Simulation summary

According to DFT-PBE, the (001) surface of CdO (space group Fm-3m) (9.6 Å film) has a density of states within about 0.2 eV of the Fermi level of 0.066 states/eV per atom.
At the DFT-PBE level, a (101̄1)-oriented surface of heazlewoodite (Ni₃S₂) (4.1 Å film) shows a density of states within about 0.2 eV of the Fermi level of 0.750 states/eV per atom.
At the DFT (LDA) level, L12 Ni₃Pt (space group #221) shows a density of states within about 0.2 eV of the Fermi level of 1.700 states/eV per atom, a spin polarisation near the Fermi level of -61.63 % and a largest spin moment on one atom of 0.637 μB.
According to revPBE, eta2-CuAl has a density of states within about 0.2 eV of the Fermi level of 0.214 states/eV per atom.
According to RPBE, the (001) surface of Al (space group Fm-3m) (10.1 Å film) has a density of states within about 0.2 eV of the Fermi level of 0.484 states/eV per atom.
At the DFT-r2SCAN level, Ni₂LuB₂C (space group #139) shows a density of states within about 0.2 eV of the Fermi level of 0.495 states/eV per atom.
At the vdW-DF-cx level, ordered Hf₀.₅Zr₀.₅ (space group #166) shows a density of states within about 0.2 eV of the Fermi level of 1.530 states/eV per atom and a mean Fermi velocity of 4.443 10⁵ m/s.
According to DFT-PBEsol, a (100)-oriented surface of SnSb (space group #119) (14.9 Å film) has a density of states within about 0.2 eV of the Fermi level of 0.528 states/eV per atom.
At the RPBE level, Ga (space group Cmce) shows a density of states within about 0.2 eV of the Fermi level of 0.217 states/eV per atom and a mean Fermi velocity of 7.889 10⁵ m/s.
At the DFT-PBE level, a (100)-oriented surface of PdCoGeSi (space group #4) (9.4 Å film) shows a density of states within about 0.2 eV of the Fermi level of 0.483 states/eV per atom.
At the DFT-PBEsol level, a (001)-oriented surface of MoTa₂Si₆ (space group #21) (19.6 Å film) shows a density of states within about 0.2 eV of the Fermi level of 0.497 states/eV per atom.
According to r²SCAN+rVV10, a (001)-oriented surface of AuCd-type PtMo (9.8 Å film) has a density of states within about 0.2 eV of the Fermi level of 0.871 states/eV per atom.